Calculated properties

With RPBE on rescaled rev-vdW-DF2 geometries, we obtain for Sn in place of one Ti atom 4.5 Å below the Ti(0001) surface (remark: the same calculation in rev-vdW-DF2 missed its lab check on pure metals; magnetic, but relaxed without spin) a formation energy of substitutional Sn on the Ti site (relative to bulk solid α-Sn and Ti) of -0.93 eV.

Calculations on Si-terminated C49-TiSi2(021) with one Ti atom 4.5 Å below the surface replaced by As (axes a < c < b, As relaxes off the site) with r2SCAN+rVV10 on rescaled rev-vdW-DF2 geometries (remark: the same calculation in rev-vdW-DF2 missed its lab check on pure metals; the real surface would probably be partly covered by its own adatoms; metastable, as a structure with a displaced host atom lies lower) yield a formation energy of substitutional As at the Ti site relative to AsH3(g) − 3/2 H2(g) and Ti(s) of 4.16 eV.